Computed values

With PBE, we obtain for a neutral Li interstitial defect (Li(i)) in cubic calcium difluoride (24-atom cell, F-rich) a formation enthalpy of 2.81 eV.
Calculations on a neutral In antisite on the Sb site (In(Sb)) in ordered In0.5Al0.5Sb (I-42d, tetragonal) (32-atom cell, from the pure elements) with PBEsol (remark: doubtful) yield a formation enthalpy of 1.34 eV.
With PBE+D3(BJ), we obtain for a neutral Hg monovacancy (V(Hg)) in ordered Hg0.5Zn0.5S0.5Se0.5 (R3m, rhombohedral) (28-atom cell, from the pure elements) (remark: doubtful: it includes the strain energy of another functional's geometry) a formation enthalpy of 0.91 eV.
Calculations on a neutral Se antisite on the W site (Se(W)) in ordered W0.5Mo0.5Se1.5Te0.5 (P3m1, trigonal) (24-atom cell, from the pure elements) with revPBE (remark: doubtful: it includes the strain energy of another functional's geometry) yield a formation enthalpy of 3.98 eV.
Calculations on a neutral I antisite on the Ge site (I(Ge)) in BrGeI (P3m1, trigonal) (27-atom cell, from the pure elements) with PET-OMat-S (machine-learned potential) (remark: doubtful: it includes the strain energy of another functional's geometry) yield a formation enthalpy of 2.65 eV.
With r2SCAN+D3(BJ), we obtain for a neutral O monovacancy (V(O)) (site 3 of 3) in SiO2 (silicon dioxide) (Ima2, orthorhombic) (36-atom cell, Si-rich) (remark: doubtful: it includes the strain energy of another functional's geometry) a formation enthalpy of 1.31 eV.
With MACE-MPA-0 (machine-learned potential), we obtain for a neutral Ge monovacancy (V(Ge)) (site 3 of 5) in ordered Ge0.625Si0.375 (P3m1, trigonal) (32-atom cell, Si-rich) a formation enthalpy of 1.98 eV.
With MACE-MPA-0+D3(BJ) (machine-learned potential), we obtain for a neutral Mg monovacancy (V(Mg)) (site 3 of 3) in ordered Mg0.75Cd0.125Zn0.125O (P4/mmm, tetragonal) (32-atom cell, from the pure elements) a formation enthalpy of 5.68 eV.
Calculations on a neutral H interstitial defect (H(i)) in W (wolfram) (Im-3m, cubic) (32-atom cell, from the pure elements) with PBE yield a formation enthalpy of 0.92 eV.
With r²SCAN, we obtain for a neutral Pb antisite on the Si site (Pb(Si)) in C2PbSi (P-4m2, tetragonal) (32-atom cell, from the pure elements) (remark: doubtful: it includes the strain energy of another functional's geometry) a formation enthalpy of 3.06 eV.
With r²SCAN, we obtain for a neutral H interstitial defect (H(i)) in MgHfB4 (magnesium hafnium boride) (Pmmm, orthorhombic) (24-atom cell, from the pure elements) a formation enthalpy of 1.15 eV.
With PET-MAD-S 1.6 (machine-learned potential), we obtain for a neutral Si monovacancy (V(Si)) (next to 2 Ge and 2 Si) in ordered Ge0.25Si0.75 (C2/m, monoclinic) (32-atom cell, Ge-rich) a formation enthalpy of 3.57 eV.
Calculations on a neutral Pt antisite on the Au site (Pt(Au)) (next to 4 Au and 8 Pt) in Pt-Au compound Pt5Au3 (I4/mmm, tetragonal) (32-atom cell, Au-rich) with r²SCAN yield a formation enthalpy of -0.10 eV.
Calculations on a neutral Pt monovacancy (V(Pt)) in PtSSe (P2_1/m, monoclinic) (24-atom cell, from the pure elements) with rev-vdW-DF2 (remark: doubtful: it includes the strain energy of another functional's geometry) yield a formation enthalpy of 2.55 eV.
With SevenNet-l3i5 (machine-learned potential), we obtain for a neutral H interstitial in InGaO3 (R3c) (40-atom cell, from the pure elements) a formation enthalpy of 0.62 eV.
With PBEsol, we obtain for a neutral S vacancy in wurtzite ZnS (P63mc) (36-atom cell, Zn-rich) a formation enthalpy of 2.13 eV.